Computed values

Compound  Space group  Case  Functional  Remark  DFT-RPBE energy of side-by-side CH4 dissociation products [eV]
Sn2Pd3Ge  No. 14  (100) slab  RPBE  on (100), nearest to Pd and Sn  1.10